Al4N2PAs (No. 156) was studied in r2SCAN-L, where its density of states within about 0.2 eV of the Fermi level equals 0.051 states/eV per atom.
Within HISS, AuCd-type PtMo (applied [010]–[001] shear of +3.6%) is found to have a density of states within about 0.2 eV of the Fermi level of 0.333 states/eV per atom, a mean Fermi velocity of 6.849 10⁵ m/s, an energy relative to the unstrained cell of 9.090 meV/atom and a shear stress of 5.445 GPa.
RhPt3 (No. 187) (fixed Pt3Au cell) was studied in DFT (LDA), where its density of states within about 0.2 eV of the Fermi level equals 1.918 states/eV per atom, its mean Fermi velocity equals 2.933 10⁵ m/s and its largest spin moment on one atom equals 0.000 μB.
Within DFT-PBEsol, MoW4Ta2 (No. 166) (-0.8% uniaxial deformation along [0001]) is found to have a density of states within about 0.2 eV of the Fermi level of 0.399 states/eV per atom, an energy relative to the unstrained cell of 0.961 meV/atom and a uniaxial stress, positive in tension of -2.451 GPa.
SrInN (P4/nmm) was studied in r2SCAN+rVV10, where its density of states within about 0.2 eV of the Fermi level equals 0.163 states/eV per atom.
NbTaHfC3 (No. 44) (-1% uniaxial deformation along [100]) was studied in DFT-HSE06, where its density of states within about 0.2 eV of the Fermi level equals 0.247 states/eV per atom, its energy relative to the unstrained cell equals 1.932 meV/atom and its uniaxial stress, positive in tension equals -5.459 GPa.
Within rev-vdW-DF2, 2H-tantalum disulfide (No. 194) (+1.5% uniaxial deformation along [1-100]) is found to have a density of states within about 0.2 eV of the Fermi level of 0.799 states/eV per atom, an energy relative to the unstrained cell of 2.419 meV/atom and a uniaxial stress, positive in tension of 2.688 GPa.
Within DFT-r2SCAN, AlPtNiTi (No. 216) (8 GPa) is found to have a density of states within about 0.2 eV of the Fermi level of 0.766 states/eV per atom and a mean Fermi velocity of 3.191 10⁵ m/s.
Within DFT-r2SCAN, BaCu2P2 (I4/mmm) is found to have a density of states within about 0.2 eV of the Fermi level of 0.495 states/eV per atom, a Drude plasma energy (mean over directions) of 4.549 eV, a Drude plasma energy (in the basal plane) of 4.945 eV, a Drude plasma energy (along c) of 3.627 eV, a resistivity times mean free path, ρλ (mean over directions) of 13.43 10⁻¹⁶ Ω m² and a resistivity times mean free path, ρλ (in the basal plane) of 11.29 10⁻¹⁶ Ω m².
Al2In3Zr3 (No. 189) (fixed Ti3In3Al2 cell) was studied in DFT-HSE06, where its density of states within about 0.2 eV of the Fermi level equals 0.479 states/eV per atom.
Cu3Pd2Ba (No. 191) (fixed BaNi2Cu3 cell) was studied in DFT-r2SCAN, where its density of states within about 0.2 eV of the Fermi level equals 0.253 states/eV per atom, its Drude plasma energy (mean over directions) equals 4.966 eV, its Drude plasma energy (in the basal plane) equals 4.963 eV, its Drude plasma energy (along c) equals 4.972 eV, its resistivity times mean free path, ρλ (mean over directions) equals 15.07 10⁻¹⁶ Ω m² and its resistivity times mean free path, ρλ (in the basal plane) equals 14.40 10⁻¹⁶ Ω m².
MoW2Ta (No. 71) was studied in HISS, where its density of states within about 0.2 eV of the Fermi level equals 0.308 states/eV per atom, its mean Fermi velocity equals 8.176 10⁵ m/s, its shear modulus (Hill average) equals 132.5 GPa, its Young's modulus (Hill average) equals 346.9 GPa, its Poisson's ratio (Hill average) equals 0.309 and its longitudinal speed of sound in a polycrystal equals 5.367 km/s.
Within vdW-DF-cx, Pt3Ba (No. 166) is found to have a density of states within about 0.2 eV of the Fermi level of 0.543 states/eV per atom.
Within optB88-vdW, AuTa (No. 129) is found to have a density of states within about 0.2 eV of the Fermi level of 0.800 states/eV per atom and a mean Fermi velocity of 4.991 10⁵ m/s.
RuB2-type osmium diboride ((001) in-plane biaxial strain of -2%) was studied in rMS-RPBEl, where its density of states within about 0.2 eV of the Fermi level equals 0.192 states/eV per atom, its energy relative to the unstrained cell equals 16.96 meV/atom and its mean in-plane stress, positive in tension equals -15.33 GPa.
Within DFT-r2SCAN, GeSi2C2Sn (P3m1) is found to have a density of states within about 0.2 eV of the Fermi level of 0.120 states/eV per atom.
ScRu2GeP (I4mm) was studied in DFT-r2SCAN, where its density of states within about 0.2 eV of the Fermi level equals 0.333 states/eV per atom.
TiHfSi (No. 69) was studied in DFT-HSE06, where its density of states within about 0.2 eV of the Fermi level equals 0.290 states/eV per atom.
ZnFr2F5 (No. 123) (+2% uniaxial deformation along [110]) was studied in DFT-HSE06 (remark: doubtful: the average over energy may be far from the value at the Fermi level itself, and can even change the other way), where its density of states within about 0.2 eV of the Fermi level equals 0.709 states/eV per atom.
Within DFT-PBEsol, WMoTa2C2 (No. 156) is found to have a density of states within about 0.2 eV of the Fermi level of 0.371 states/eV per atom, a shear modulus (Hill average) of 163.8 GPa, a Young's modulus (Hill average) of 412.8 GPa, an elastic constant C11 of 527.2 GPa, an elastic constant C12 of 145.4 GPa and an elastic constant C13 of 179.6 GPa.
Within BEEF-vdW, GaAg3Ba2 (No. 25) is found to have a density of states within about 0.2 eV of the Fermi level of 0.651 states/eV per atom.
delta-Sb2Te (-0.8% uniaxial deformation along [1-100]) was studied in vdW-DF, where its density of states within about 0.2 eV of the Fermi level equals 0.076 states/eV per atom, its energy relative to the unstrained cell equals 0.285 meV/atom and its uniaxial stress, positive in tension equals -0.290 GPa.
CaLa2InS (P4/mmm) was studied in WC, where its density of states within about 0.2 eV of the Fermi level equals 0.570 states/eV per atom, its shear modulus (Hill average) equals 28.76 GPa, its Young's modulus (Hill average) equals 72.76 GPa, its elastic constant C11 equals 141.4 GPa, its elastic constant C12 equals 9.76 GPa and its elastic constant C13 equals 14.60 GPa.
W2VZrN2 (No. 38) (fixed ZrTiW2N2 cell) was studied in r2SCAN+SOC, where its density of states within about 0.2 eV of the Fermi level equals 0.614 states/eV per atom.